DFT results

LAK on r2SCAN geometries predicts that an H on metal at an O vacancy holding one H (charge +1) in amorphous In-Ga-O with In:Ga = 1:2 (remark: such values missed their lab check, which had only other elements; a learned potential made the glass; some sites aren't minima in HSE06; some sites include a lasting rearrangement of the glass) has an average absolute value of C_Q(²H) across 24 sites of 0.072 MHz, a smallest ²H NMR quadrupolar coupling magnitude C_Q in a set of 24 sites of 0.041 MHz, a maximum magnitude of the ²H quadrupolar coupling constant C_Q over 24 sites of 0.101 MHz, a SD (1σ) of abs(C_Q) for ²H over 24 sites of 0.016 MHz, a ⟨abs(C_Q)⟩ of ²H over 5 sites bonded to 1 Ga of 0.080 MHz and a ⟨abs(C_Q)⟩ of ²H over 6 sites bonded to 2 Ga of 0.073 MHz.

DFT-r2SCAN predicts that an H on metal at an O vacancy holding one H (charge +1) in amorphous In-Zn-O with In:Zn = 1:3 (remark: such values missed their lab check, which had only other elements; a learned potential made the glass; some sites aren't minima in HSE06; some sites include a lasting rearrangement of the glass) has a ⟨abs(C_Q)⟩ of ²H over 8 sites bonded to 2 Zn of 0.050 MHz.

DFT-r2SCAN predicts that a hydroxyl's H at an O vacancy holding two H (charge +2) in amorphous InGaZnO4 (cooled at 3 K/ps) (remark: such values missed their lab check, which had only other elements; a learned potential made the glass; some sites include a lasting rearrangement of the glass) has an average absolute value of C_Q(²H) across 8 sites of 0.238 MHz, a smallest ²H NMR quadrupolar coupling magnitude C_Q in a set of 8 sites of 0.147 MHz, a maximum magnitude of the ²H quadrupolar coupling constant C_Q over 8 sites of 0.295 MHz and a SD (1σ) of abs(C_Q) for ²H over 8 sites of 0.048 MHz.